Calculated properties

Calculations on the reaction H(g) + Cl* → HCl(g) (abstraction by a radical) at a surface Si atom on Cl-terminated Si(001)-(2×1) under +3.0% in-plane strain (2.51 nm² simulation cell) with transition-state theory on HSE06-D3(BJ)//r2SCAN+rVV10 with a ωB97M-V cluster correction (remark: r2SCAN+rVV10 missed its lab check on barriers) yield a log10 of the rate in s⁻¹ per unoccupied site for gas-phase reactant at 1 Torr crossing the barrier at 400 °C of 2.0, a log10 of the rate in s⁻¹ per unoccupied site for gas-phase reactant at 1 Torr crossing the barrier at 600 °C of 2.9, a log10 of the rate in s⁻¹ per unoccupied site for gas-phase reactant at 1 Torr crossing the barrier at 800 °C of 3.5 and a log10 of the rate in s⁻¹ per unoccupied site for gas-phase reactant at 1 Torr crossing the barrier at 1000 °C of 4.0.
With transition-state theory on rev-vdW-DF2//r2SCAN+rVV10, we obtain for the etch step (*O)2ZrF2 + HCl(g) → (*O)ZrClF2···*OH (HCl adding across the Zr-O back bond; once the site has reacted with 1 HF; Zr in place of the reacting Si atom; the site also has a dative bond to *OH) on α-cristobalite SiO2 cut along the (101) plane and hydroxylated to 4.9 Q³ Si–OH groups per nm² (lateral cell size: 1.63 nm²) (remark: r2SCAN+rVV10 missed its lab check on barriers) a log10 of the forward rate per vacant site (s⁻¹) from the gas at a reactant partial pressure of 1 Torr and 250 °C of 4.5, a log10 of the forward rate per vacant site (s⁻¹) from the gas at a reactant partial pressure of 1 Torr and 600 °C of 3.8, a log₁₀ of the surface reaction rate constant k (s⁻¹) from the adsorbed state at 25 °C of 10.1, a log₁₀ of the surface reaction rate constant k (s⁻¹) from the adsorbed state at 250 °C of 11.2 and a log₁₀ of the surface reaction rate constant k (s⁻¹) from the adsorbed state at 600 °C of 11.7.
With transition-state theory on rev-vdW-DF2//r2SCAN+rVV10, we obtain for the reaction SiH3CH3(g) → SiH2CH3* + H* (dissociative adsorption; SiH2CH3 goes to the Si atom and H to the Ge atom) at the two atoms of one dimer (bare Si and bare Ge) on clean Si0.5Ge0.5(001)-(2×1) strained to Si (−2.0%) (2.36 nm² simulation cell) (remark: r2SCAN+rVV10 missed its lab check on barriers; one random arrangement of the alloy) a log10 of the rate in s⁻¹ per unoccupied site for gas-phase reactant at 1 Torr crossing the barrier at 400 °C of 0.2, a log10 of the rate in s⁻¹ per unoccupied site for gas-phase reactant at 1 Torr crossing the barrier at 600 °C of 0.6, a log10 of the rate in s⁻¹ per unoccupied site for gas-phase reactant at 1 Torr crossing the barrier at 800 °C of 1.0, a log10 of the rate in s⁻¹ per unoccupied site for gas-phase reactant at 1 Torr crossing the barrier at 1000 °C of 1.2, a log10 k (s⁻¹) for barrier crossing from the adsorbed state, 400 °C of 7.9 and a log10 k (s⁻¹) for barrier crossing from the adsorbed state, 600 °C of 8.9.